Within r2SCAN+U, CaFeO8S2 (space group C2/m) is found to have a mean Fe spin moment together with the spin it induces in its surroundings of 4 Bohr magnetons. Within r2SCAN+rVV10, C20H40CoN4O12 (space group P-1) is found to have an opposite-spin valence band edge below the VBM of 0.67 eV and a width of the fully spin-polarized energy window above the CBM of 0.06 eV.